Simulation summary

With DFT (r2SCAN), we obtain for an excess fluorine atom in a-Ir45Ta55 (in one cell, at the highest saddle of the easiest endless path, with nearby atoms Ta 2.06, Ta 2.07, Ta 2.10, Ta 2.43 Å away) (remark: a learned potential made the glass) an imaginary vibrational frequency of F in the fixed host (lowest of three modes) of 47 cm⁻¹, a vibrational frequency of F in the fixed host (middle of three modes) of 473 cm⁻¹ and a vibrational frequency of F in the fixed host (highest of three modes) of 519 cm⁻¹.